Calculated properties

Within transition-state theory on optB88-vdW//r2SCAN+rVV10, the reaction O-H* + IiPr → O* and (IiPr·H)* (IiPr = 1,3-diisopropylimidazol-2-ylidene) on methyl-terminated amorphous SiO2 with residual OH (2.8 Si-CH3 and 1.4 OH per nm²), a model of SiOCH (supercell area 1.45 nm², p_gas = 10 Pa) (remark: r2SCAN+rVV10 missed its lab check on sticking probabilities; no saddle was found; one patch of a glass that a learned potential made; the slab may have a lower form) is found to have a log10 of the forward rate per site in s⁻¹ at 250 °C, ignoring the reverse reaction of 4.3. Within PBEsol + defect scattering theory, off-center substitutional Cl at the Al site in Cu2Al3 (P-3m1, No. 164) (Al(2d) site) (remark: not checked against measurements) is found to have an average residual resistivity per at.% over crystal directions, dilute limit of 27.9 μΩ cm per at.%. Within r2SCAN+rVV10, a free-standing (110) film of 12 cation layers cut from rock salt (Fm-3m) AlN (bare) (remark: this method missed its lab check) is found to have a relative change in interlayer spacing from the bulk value for cation layers 1 and 2 (layer 1 at the surface, mean of the two faces) of -15.6 %, a relative change in interlayer spacing from the bulk value for cation layers 2 and 3 (layer 1 at the surface, mean of the two faces) of 9.0 %, a relative change in interlayer spacing from the bulk value for cation layers 3 and 4 (layer 1 at the surface, mean of the two faces) of -3.6 %, a relative change in interlayer spacing from the bulk value for cation layers 4 and 5 (layer 1 at the surface, mean of the two faces) of 1.7 %, a relative change in interlayer spacing from the bulk value for cation layers 5 and 6 (layer 1 at the surface, mean of the two faces) of -0.9 % and a relative change in interlayer spacing from the bulk value for cation layers 6 and 7 (layer 1 at the surface, mean of the two faces) of 0.6 %. Within B2GP-PLYP-D3(BJ)//ωB97X-D3(BJ), the dissociation of FeI2(CO)2 into FeI(CO)2 and I in the gas phase (remark: not checked against measurements; a ground state's spin is unsure) is found to have a D_0 of 1.97 eV.